{"compound": "NiZn3O4", "space_group": "#65", "method": "DFT (PBEsol)", "remark": "not the ground state", "formation energy from the elements [eV per atom]": -1.15}
{"compound": "AgTeSe4", "space_group": "#13", "system": "(110) slab, 7.9 Å slab", "method": "DFT (PBEsol)", "workfunction [eV]": 4.96}